| Compound | Space group | Case | Functional | IP [eV] |
|---|---|---|---|---|
| HgMg4Te5 | I-4 | (100) surface, 10.2 Å film | GGA-PBEsol | 5.56 |